## Al2CuCo2 (I4/mmm), (110) surface, 4.0 Å film
GGA-PBEsol results
magnetic moment per atom: 0.4 μ_B/atom

## Cu7Co (P21/m)
r²SCAN results
magnetic moment per atom: 0.2 μ_B/atom

## IrCo4 (I4/m)
r²SCAN results
magnetic moment per atom: 1.7 μ_B/atom

## RbSmC2O6 (C2/c), (001) surface, 6.7 Å film
HSE results
magnetic moment per atom: 0.5 μ_B/atom

## NiPd2Pt3Co4 (P4/mmm), (110) surface, 3.8 Å film
HSE results
remark: doubtful: the cells may be in different spin or electronic states, so their differences needn't come from the stated change
magnetic moment per atom: 1.2 μ_B/atom

## Ru2Cr (C2/m), (001) surface, 12.0 Å film
DFT-LDA results
magnetic moment per atom: 0.2 μ_B/atom

## Ni2PtRh (I-4m2), (100) surface, 7.3 Å film
r²SCAN results
magnetic moment per atom: 0.8 μ_B/atom

## IrRb4O4 (C2/m), (010) surface, 12.9 Å film
DFT-LDA results
magnetic moment per atom: 0.3 μ_B/atom

## SrCoGe2 (R-3m), (11-20) surface, 8.0 Å film
HSE results
remark: doubtful
magnetic moment per atom: 0.4 μ_B/atom

## AuMn2N (R-3m), (11-20) surface, 8.6 Å film
WC results
magnetic moment per atom: 1.3 μ_B/atom

## ZrCu2F8 (I422), (101) surface, 9.4 Å film
HSE results
magnetic moment per atom: 0.2 μ_B/atom

## MnFeNi2 (R3m), (11-20) surface, 4.9 Å film
GGA-PBEsol results
remark: doubtful
magnetic moment per atom: 0.9 μ_B/atom